{"compound": "Cu", "space_group": "Fm-3m", "system": "cleavage through a sheet of Pd on Cu sites in the (111) plane, 4.52 Pd per nm² or 1 per 4 primitive cells of the plane, neutral cell, cut between atomic planes 2.06 Å apart", "method": "r2SCAN", "remark": "not checked against measurements", "relaxed cleavage energy (sum over both faces) [J/m²]": 3.04}